With r2SCAN+rVV10 on r2SCAN geometries, we obtain for one impact of a neutral 50 eV Ar atom on (100) surface of silicon, initially bare with p(2×2) buckled dimers, after addition of 13.5 fluorine atoms per square nanometer (incident at 55° from the normal, on a line that passes 1.98 Å from F 1.0 Å above the top and 0.81 Å from F 0.9 Å above the top, slab at 0 K) (remark: not checked against measurements; the slab is thin for this impact; one trajectory, not a mean) a permanent energy change of the relaxed substrate and any sputtered or scattered species at rest, referenced to the unbombarded substrate and free projectile of 7.70 eV.